Computed values

Within r2SCAN+D3(BJ), a substitutional P impurity at the S site (next to 3 Mo) in MoS4Zr (P-6m2) (1 in every 16 substituted) is found to have a substitution energy of 1.59 eV.
Within SevenNet-0 (machine-learned potential), V substituting for Ta in TaNbP2 (P-6m2) (1 in 9) is found to have a substitution energy of 0.30 eV.
Within SCAN, a substitutional Sc impurity at the Cr site in rutile CrO2 (1 in every 8 substituted) (remark: doubtful: it includes the strain energy of another functional's geometry) is found to have a substitution energy of -1.82 eV.
A Zr substitutional in α-Ti (P63/mmc) (1 in every 36 substituted) was studied in MACE-MPA-0 (machine-learned potential), where its substitution energy equals 0.18 eV.
Within PET-OMat-S+D3(BJ) (machine-learned potential), a substitutional Al impurity at the Si site (6-fold site) in Ge3N8Si2Sn (R3m) (1 in every 4 substituted) is found to have a substitution energy of 0.74 eV.
Within SevenNet-0 (machine-learned potential), a substitutional As impurity at the Ge site (next to 1 Co, 6 Ge and 3 Ru) in CoGe6NiRu (P3m1) (1 in every 24 substituted) is found to have a substitution energy of -0.27 eV.
A substitutional Zn impurity at the Ga site (next to 4 As) in As2Ga3Sb (I-4m2) (1 in every 15 substituted) was studied in GGA-PBE, where its substitution energy equals 0.48 eV.
A substitutional Hg impurity at the Al site in AlGaInP3 (P3m1) (1 in every 4 substituted) was studied in PBE+D3(BJ) (remark: doubtful: it includes the strain energy of another functional's geometry), where its substitution energy equals 2.17 eV.